First-principles data

## MoN₄Sc₄ (I4/mmm)
r2SCAN results
formation energy: -1.38 eV per atom

## CrGa₃V₄ (P4/mmm)
r2SCAN results
volume: 14.3 Å³ per atom

## F₂₁FeMn₃Re₃ (Cc)
r²SCAN+U results
formation energy: -2.58 eV per atom

## Ba₃N₃Y (Cm)
r2SCAN results
density: 4.67 g/cm³
energy above competing phases: 74 meV/atom
cohesive energy: 4.45 eV/atom
states at Fermi level: 0.36 per eV per atom